Calculated properties

| crystal | space group | case | functional | σ_true (compression positive) at compressive strain ε = 0.8% [GPa] | σ_true (compression positive) at compressive strain ε = 2% [GPa] | σ_true (compression positive) at compressive strain ε = 4% [GPa] | σ_true (compression positive) at compressive strain ε = 6% [GPa] | σ_true (compression positive) at compressive strain ε = 8% [GPa] | σ_true (compression positive) at compressive strain ε = 10% [GPa] |
|---|---|---|---|---|---|---|---|---|---|
| PtAl2 | Fm-3m | fluorite-type structure, in compression along [100], other stresses relaxed | r²SCAN | 0.82 | 2.13 | 4.55 | 7.63 | 11.3 | 15.1 |